DFT results

NbKH₃ (Pm3̄m, No. 221) ((111) plane strained biaxially by +2%) was studied in DFT (PBE), where its min. optical phonon freq. at Γ (imag. as negative) equals 164.4 1/cm.